Task: estimate the r2SCAN+rVV10 result for Tl₃PbBi (No. 12).
Answer: calculated bandgap 0.00 eV

Q: What does HSE06 give for In3AsSe3 (R3m)?
A: The calculated min. direct gap is 1.40 eV and the bandgap calculated with spin–orbit coupling (SOC) is 1.32 eV.